Computed values

Compound; Case; Method; Remark; Ionization potential [eV]
BiGe2SbS5; 2D sheet; HSEsol; doubtful; 5.95
ordered GaTe0.5Se0.5; 2D sheet; DFT-r2SCAN; doubtful; 5.76
SnGeSeTe; 2D sheet, in-plane uniaxial ε = +1.6%, ⊥ shortest lattice translation, other dimensions kept constant; DFT-PBE; doubtful; 3.97
titanium disulfide (TiS2); 2D sheet, lattice parameters set to HfS2 values; DFT (LDA); -; 6.33
BiSbSe2Te; 2D sheet; HSE06@PBE; -; 5.80
gallium telluride (GaTe); 2D sheet; DFT-PBE; -; 5.24
BiSbTe3; 2D sheet, biaxial in-plane strain ε = +3%; rSCAN; -; 5.48
Ga3As3H2; sheet, on the lattice of Ga3P3H2; HSE06@PBE; doubtful; 3.56
WSSe; sheet, -1.5% biaxial strain in its plane; MS2; doubtful; 5.85
HfZrS2Se2; 2D sheet, biaxial in-plane strain ε = -1.5%; PBE0@PBE; -; 6.57
aluminum oxychloride (AlOCl); 2D sheet; DFT-PBEsol; -; 7.85
CdSeMoO6; sheet, +1.5% biaxial strain in its plane; revTPSS; -; 8.48
TeMoO6; 2D sheet, lattice parameters set to WMoO6 values; DFT-PBEsol; doubtful; 8.05
InGaSe2; sheet, +1.5% biaxial strain in its plane; DFT-PBE; doubtful; 5.89
copper(I) sulfate (Cu2SO4); 2D sheet; BLYP; -; 5.37
Bi2Se2Te; 2D sheet; HSE06@PBE; -; 6.27
lanthanum chloride (LaCl3); 2D sheet; PW91; -; 8.18
indium monotelluride (InTe); 2D sheet, biaxial in-plane strain ε = +0.5%; DFT-PBEsol; -; 5.46
ordered CrI0.5Br2.5; 2D sheet, biaxial in-plane strain ε = -1%; r2SCAN+rVV10; doubtful; 6.66
WMo2S6; sheet, +1.6% biaxial strain in its plane; DFT-PBEsol; -; 5.86
Hf3Se5Te; 2D sheet, biaxial in-plane strain ε = -1.2%; DFT-PBE; -; 4.94
W2MoTe6 (tungsten molybdenum telluride); 2D sheet; DFT-PBEsol; -; 4.81
CdBi2Te4; sheet; DFT-PBEsol; -; 5.23
bismuth selenide (Bi2Se3); 2D sheet; DFT-PBEsol; -; 5.92
AlIn4GaTe6 (aluminum indium gallium telluride); 2D sheet; HSE06@PBE; doubtful; 5.71
gallium(II) sulfide (GaS); 2D sheet, biaxial in-plane strain ε = +3%; DFT-r2SCAN; -; 6.29
ScSbSe2Te; sheet, +1% biaxial strain in its plane; HSEsol; doubtful; 6.47
ordered W0.75Mo0.25S2; 2D sheet; HSE06@PBE; -; 5.92
ordered W0.5Mo0.5S2; 2D sheet, +2% in-plane uniaxial strain perpendicular to the shortest lattice vector; DFT-PBE; -; 5.85
antimony selenide (Sb2Se3); 2D sheet; PW91; -; 5.14
germanium monosulfide (GeS); 2D sheet; HSEsol; -; 4.90
zirconium disulfide (ZrS2); 2D sheet, biaxial in-plane strain ε = +1%; PBE0@PBE; -; 7.34